Computed values

Calculations on an ordered monolayer of the thiol C12H26S (R-SH → RS* + ½ H2, R = dodecyl) on clean TiC(100) surface with BEEF-vdW on rev-vdW-DF2 geometries (remark: not checked against measurements; a small difference, which magnifies errors) yield an energy change per molecule added on taking the packing density from 3.57 to 4.29 per nm² (negative if energy is released) of 0.6 eV and an energy change per molecule added on taking the packing density from 4.29 to 5.36 per nm² (negative if energy is released) of -1.1 eV.
With rev-vdW-DF2, we obtain for an ordered monolayer of the thiol C12H26S (R-SH → RS* + ½ H2, R = dodecyl) on unpassivated θ-TaN(0001), Ta-terminated (remark: not checked against measurements; the uncoated surface has a lower, rebuilt form; a small difference, which magnifies errors) an energy change per molecule added on taking the packing density from 3.84 to 4.48 per nm² (negative if energy is released) of -3.9 eV and an energy change per molecule added on taking the packing density from 4.48 to 5.38 per nm² (negative if energy is released) of -1.9 eV.
Calculations on an ordered monolayer of the thiol C4H10S (R-SH → RS* + H*, R = butyl, H* on a surface anion) on (001) face of bare monoclinic ZrO<sub>2</sub> with BEEF-vdW on rev-vdW-DF2 geometries (remark: not checked against measurements; the surface may rebuild to a lower form; a small difference, which magnifies errors) yield an energy change per molecule added on taking the packing density from 2.48 to 3.73 per nm² (negative if energy is released) of -0.3 eV.
Calculations on an ordered monolayer of the carboxylic acid C9H18O2 (R-COOH → RCOO* + ½ H2, R = octyl) on unpassivated (001) face of β-Mo<sub>2</sub>N with optB88-vdW on rev-vdW-DF2 geometries (remark: not checked against measurements; r2SCAN+rVV10's magnetism here may be an artefact; the uncoated surface has a lower, rebuilt form; a small difference, which magnifies errors) yield an energy change per molecule added on taking the packing density from 3.69 to 5.54 per nm² (negative if energy is released) of -3.7 eV.
With optB88-vdW on rev-vdW-DF2 geometries, we obtain for an ordered monolayer of the amine C8H19N (R-NH2 → RNH2*, R = octyl) on bare Ti(0001) (remark: not checked against measurements; r2SCAN+rVV10's magnetism here may be an artefact; a small difference, which magnifies errors; at one density or more, without spin, though the layer may be magnetic) an energy change per molecule added on taking the packing density from 3.85 to 4.49 per nm² (negative if energy is released) of -1.7 eV and an energy change per molecule added on taking the packing density from 4.49 to 5.39 per nm² (negative if energy is released) of -1.1 eV.
Calculations on an ordered monolayer of the phosphonic acid C10H6F17O3P (R-PO(OH)2 → RPO3* + H2, R = 1H,1H,2H,2H-perfluorodecyl) on bare NiAl(110) with optB88-vdW on rev-vdW-DF2 geometries (remark: not checked against measurements; a small difference, which magnifies errors) yield an energy change per molecule added on taking the packing density from 2.47 to 2.89 per nm² (negative if energy is released) of -4.4 eV and an energy change per molecule added on taking the packing density from 2.89 to 3.46 per nm² (negative if energy is released) of -3.7 eV.
With r2SCAN+rVV10 on rev-vdW-DF2 geometries, we obtain for an ordered monolayer of C6H6O (R-OH → RO* + ½ H2, R = phenyl) on adsorbate-free Rh(111) surface (remark: not checked against measurements; a small difference, which magnifies errors; at one density or more, a ring has leant over, and binds through its carbons) an energy change per molecule added on taking the packing density from 3.22 to 4.02 per nm² (negative if energy is released) of -3.2 eV and an energy change per molecule added on taking the packing density from 4.02 to 4.60 per nm² (negative if energy is released) of 4.1 eV.
With rev-vdW-DF2, we obtain for an ordered monolayer of the sulfonic acid C10H5F17O3S (R-SO3H → RSO3* + ½ H2, R = 1H,1H,2H,2H-perfluorodecyl) on adsorbate-free Al(111) surface (remark: not checked against measurements; a thicker slab binds a little more weakly; a small difference, which magnifies errors) an energy change per molecule added on taking the packing density from 2.42 to 2.90 per nm² (negative if energy is released) of -3.0 eV and an energy change per molecule added on taking the packing density from 2.90 to 3.63 per nm² (negative if energy is released) of -3.4 eV.
With BEEF-vdW on rev-vdW-DF2 geometries, we obtain for an ordered monolayer of the sulfonic acid C6H6O3S (R-SO3H → RSO3* + H*, R = phenyl, H* on a surface anion) on clean RuO<sub>2</sub>(110) surface (remark: not checked against measurements; r2SCAN+rVV10's magnetism here may be an artefact; a small difference, which magnifies errors; at one density or more, not every molecule is bonded to the surface; at one density or more, without spin, though the layer may be magnetic) an energy change per molecule added on taking the packing density from 3.40 to 5.10 per nm² (negative if energy is released) of 0.3 eV.
Calculations on an ordered monolayer of the phosphonic acid C6H7O3P (R-PO(OH)2 → RPO3H* + ½ H2, R = phenyl) on clean ZrN(100) surface with rev-vdW-DF2 (remark: not checked against measurements; a small difference, which magnifies errors) yield an energy change per molecule added on taking the packing density from 3.18 to 3.82 per nm² (negative if energy is released) of -4.3 eV and an energy change per molecule added on taking the packing density from 3.82 to 4.77 per nm² (negative if energy is released) of -4.0 eV.
With BEEF-vdW on rev-vdW-DF2 geometries, we obtain for an ordered monolayer of the alcohol C12H26O (R-OH → RO* + ½ H2, R = dodecyl) on adsorbate-free Ta(110) surface (remark: not checked against measurements; a small difference, which magnifies errors) an energy change per molecule added on taking the packing density from 3.72 to 4.35 per nm² (negative if energy is released) of -3.4 eV and an energy change per molecule added on taking the packing density from 4.35 to 5.21 per nm² (negative if energy is released) of -1.6 eV.
Calculations on an ordered monolayer of the phosphonic acid C6H6F9O3P (R-PO(OH)2 → RPO3H* + ½ H2, R = 1H,1H,2H,2H-perfluorohexyl) on adsorbate-free Ru(0001) surface with r2SCAN+rVV10 on rev-vdW-DF2 geometries (remark: not checked against measurements; a small difference, which magnifies errors) yield an energy change per molecule added on taking the packing density from 2.27 to 2.65 per nm² (negative if energy is released) of -4.1 eV and an energy change per molecule added on taking the packing density from 2.65 to 3.17 per nm² (negative if energy is released) of -4.1 eV.